{"compound": "amorphous InGaZnO4 (a-InGaZnO4)", "system": "O atom (bonded to 2 In and 1 Ga; 2.79 Å from the defect) at interstitial H (charge -1; as H on metal; nearest metals In at 1.7 Å, Ga at 1.9 Å, Ga at 2.9 Å, In at 3.4 Å and In at 3.5 Å)", "method": "DFT (r2SCAN)", "remark": "such values missed their lab check; a learned potential made the glass; usually not the lowest form at this charge", "¹⁷O quadrupolar coupling constant C_Q [MHz]": 5.28, "quadrupolar asymmetry": 0.51}